Calculated properties

compound	space group	case	method	remark	result
monoclinic Mo2Rh2Pt5	C2/m	(100) face, slab thickness = 4.1 Å	GGA-PBEsol	-	work function 5.19 eV
orthorhombic PtNi4CuAl4	Amm2	-	PET-OMat-S (machine-learned potential)	-	shear modulus (Hill average) 66.12 GPa; Young's modulus (Hill average) 175.2 GPa; Poisson's ratio (Hill average) 0.325; longitudinal speed of sound in a polycrystal 5.633 km/s; transverse speed of sound in a polycrystal 2.871 km/s; elastic Debye temperature 413.2 K
orthorhombic SnSb3	Pmm2	-	AM05	doubtful: the cell may not be fully relaxed	density of states within about 0.4 eV of the Fermi level 0.488 states/eV per atom
Ca3Pd7Ag2	C2/m	neutral Ca vacancy (16-fold site), 36-atom cell	AM05	-	density of states within about 0.4 eV of the Fermi level 0.490 states/eV per atom
rhombohedral Mg4Pt2Ag	R-3m	substitutional Cd on the Ag site (CdAg), 1 out of 4	TM	-	density of states within about 0.4 eV of the Fermi level 0.350 states/eV per atom
monoclinic HfSn3S4Se4	Cm	-	rVV10	doubtful: the gap is so narrow that the bands may be inverted	mean electron mass 0.42 electron masses
titanium disulfide	-	substitutional Nb on the Ti site (NbTi) in a sheet, 1 out of 12	HSE	-	work function 5.52 eV
In2Ga2S3Se	R3m	neutral O interstitial, 32-atom cell	r²SCAN+D3(BJ)	-	largest shift of a host atom 0.392 Å
orthorhombic SrGa2Al	Pnma	-	r²SCAN+SOC	doubtful: it includes the strain energy of another functional's geometry	energy of formation -0.49 eV per atom
Y3IrNi2Al3	P-62m	-	PET-OMat-S (machine-learned potential)	-	energy of formation -0.70 eV per atom
FeCoSi	Pnma	(010) surface, 5.6 Å film	HSE	-	theoretical band gap 0.00 eV
tetragonal FeGaAl	I4mm	(110) face, slab thickness = 10.7 Å	LDA	-	net moment 0.36 μB per atom
rhombohedral Ca2Pt3Zn	R-3m	neutral interstitial N atom (N_i), 24 atoms per supercell	GGA-PBEsol	-	density of states within about 0.4 eV of the Fermi level 0.362 states/eV per atom
L21 TaNi2Ga	-	(110) face, slab thickness = 8.4 Å	GGA-PBEsol	-	work function 4.55 eV
cubic In2MnZnF6	Fm-3m	substitutional Sb on the Mn site (SbMn), 1 out of 4	PBE0	doubtful: the moment doesn't fit the electron count, so bands are partly filled on this k-mesh	theoretical widest gap near the Fermi level 3.754 eV; theoretical gap between filled and empty levels 0.000 eV; net spin moment of the cell 14.5 μB; largest spin moment on one atom 4.468 μB
MoCoP	Pnma	neutral P vacancy, 24-atom cell	r²SCAN+rVV10	-	density of states within about 0.4 eV of the Fermi level 0.652 states/eV per atom
hexagonal Y3NiZn2Al3	P-62m	neutral interstitial He atom (He_i), 27-atom host supercell, chemical potentials taken from the elemental phases	LDA	doubtful: it includes the strain energy of another functional's geometry	defect formation energy 1.57 eV
rhombohedral K4CdBi2	R-3m	(11-20) face, slab thickness = 15.2 Å	LDA	doubtful: the gap is so narrow that the bands may be crossed or inverted	theoretical smallest direct gap 0.139 eV
CrB-type YSi	Cmcm	-	GGA-PBEsol	-	density of states within about 0.4 eV of the Fermi level 0.542 states/eV per atom
tetragonal In5N2P2Sb	I-4m2	(100) face, slab thickness = 7.8 Å	HSE	doubtful: it includes the strain energy of another functional's geometry	surface energy 0.48 J/m²
monoclinic Li4Ca3Si2N6	C2/m	neutral missing Li atom (VLi), 30-atom host supercell, chemical potentials taken from the elemental phases	r²SCAN	-	defect formation energy 2.55 eV
monoclinic Ba3SrCu2Si4O14	Cm	-	AM05+U	-	largest spin moment on one atom 0.768 μB
rhombohedral K3ScCl6	R-3	substitutional Ti on the Sc site (TiSc), 1 out of 4	PET-OMat-S (machine-learned potential)	-	substitution energy 2.32 eV
triclinic Ag3AuHg2O8	P-1	-	MACE-MPA-0 (machine-learned potential)	-	transverse speed of sound in a polycrystal 1.748 km/s; elastic Debye temperature 244.4 K